DFT results

formula & functional & remark & forward activation barrier from the adsorbed reactant [eV] \\
\hline
*OCFO → *CO$_2$ + *F over Ir(100) & r2SCAN+rVV10//rev-vdW-DF2 & the same calculation in rev-vdW-DF2 missed its lab check; the saddle is mainly another motion than the bond's breaking & 1.07 \\